ordered AlTa0.5Nb0.5N2O (P1), neutral Al vacancy (site 1 of 2), 30-atom supercell | WC | net magnetic moment of the simulation cell (spin only) 3 μB | largest local magnetic moment (spin contribution) 0.879 μB
TiAu2, (001)-oriented film, roughly 13 Å in thickness, outermost Au sites occupied by Hg | WC (remark: doubtful) | spin polarisation in the vicinity of the Fermi level 1.30 %
(1 1 0) Na2ClF surface (P4/mmm), 8.0 Å slab | GGA-PBE | electron affinity (EA) 1.74 eV
(0 1 0) ordered Ba0.5Sr0.5 surface (Cmmm), 10.1 Å slab | GGA-PBEsol | DOS within ~0.2 eV of EF 1.195 states/eV per atom
hexagonal close-packed osmium, Ag substitutional, 1 in every 36 substituted | GGA-PBE | DOS within ~0.4 eV of EF 0.610 states/eV per atom
GaAl5P4Sb2 (P1), Sb-site Ge (next to 4 Al), 1 in every 4 substituted | PET-MAD-S 1.6 (machine-learned potential) | energy of substitution 0.74 eV
(0 1 0) NbVC surface (P21/m), 7.5 Å slab | GGA-PBEsol | vacuum work function 3.51 eV
RuGe (Pm-3m), neutral Ru vacancy, 32-atom supercell | r²SCAN | mean outward displacement of first-shell atoms from the defect site -0.052 angstrom | largest displacement magnitude among host-lattice atoms 0.052 angstrom
eta2-AlCu (C2/m), (100) surface, 6.0 Å film | GGA-PBE | DOS within ~0.2 eV of EF 0.350 states/eV per atom
YAl5N6 (C2/m) | GGA-PBE | enthalpy of formation -1.11 eV atom⁻¹
hcp Al (P63/mmc), neutral Al vacancy, under -2.4% of biaxial strain in the (0001) plane, 36-atom cell, from the pure elements | GGA-PBE | E_f 0.45 eV [experiment: Al (fcc, Fm-3m): vacancy formation energy 0.67 eV]
(0 1 0) WSiGe surface (Cmmm), 15.9 Å slab | LDA | surface energy γ 2.17 J m-2
Ga4Al3BN4As4 (P3m1) | r2SCAN+rVV10 | DOS within ~0.4 eV of EF 0.102 states/eV per atom
HfTaCrN3 (Imm2) | GGA-PBEsol | net spin moment 0.32 μB/atom
AlB2-type TaB2 (P6/mmm), neutral H interstitial, under +0.75% of biaxial strain in the (0001) plane, 24-atom cell | r²SCAN | DOS within ~0.4 eV of EF 0.303 states/eV per atom
HfPb2Si3N8 (Pm) | GGA-PBEsol (remark: doubtful: it includes the strain energy of another functional's geometry) | Pb3Si3N8–Hf3Si3N8 mixing energy (P-6 endmembers as reference) -5.474 meV/atom
PtCu2 (P21/m), (010) surface, 4.1 Å film | r²SCAN | vacuum work function 4.78 eV
(10-10) Sc2InN3 surface (P-3m1), 5.6 Å slab | GGA-PBEsol | surface energy γ 2.89 J m-2
(1 0 0) ordered Sn0.5Si0.5O2 surface (I-4), 8.0 Å slab | r2SCAN+D3(BJ) | VBM depth below vacuum 8.82 eV
ordered Mg0.2Cd0.4Zn0.4S (R3m), S-site Se (site 2 of 5), 1 in every 20 substituted | LDA (remark: doubtful: it includes the strain energy of another functional's geometry) | energy of substitution 0.65 eV
BeCo2Si (Fm-3m), neutral Be vacancy, relative to the pure elements, supercell of 32 atoms | GGA-PBEsol | E_f 1.29 eV
(10-10) ordered Zr0.5Ti0.5N surface (R-3m), 5.4 Å slab | GGA-PBE | vacuum work function 3.80 eV
(11-20) ordered TiPtGe0.5Si0.5 surface (R3m), 8.3 Å slab | GGA-PBEsol (remark: doubtful: the gap is so narrow that the bands may be crossed or inverted) | computed smallest valence-to-conduction band gap at the same k-point 0.090 eV
ordered Sn0.5Ge0.25Si0.25O2 (P2/m) | BLYP (remark: doubtful: it includes the strain energy of another functional's geometry) | Ge3SiO8–Sn3SiO8 mixing energy (P2/m endmembers as reference) 23.79 meV/atom